DFT results

| compound | space group | case | theory | elastic constant C44 [GPa] | Poisson's ratio (Hill average) | longitudinal speed of sound in a polycrystal [km/s] | transverse speed of sound in a polycrystal [km/s] | elastic Debye temperature [K] |
|---|---|---|---|---|---|---|---|---|
| Cu2FeAl2 | I4/mmm, tetragonal | - | MACE-MPA-0 (machine-learned potential) | 115.4 | 0.286 | 6.299 | 3.451 | 496.9 |
| SnCuRuSc | F-43m, cubic | with the lattice vectors of ScCoCuSn | DFT-PBEsol | 86.14 | 0.386 | 5.364 | 2.311 | 315.2 |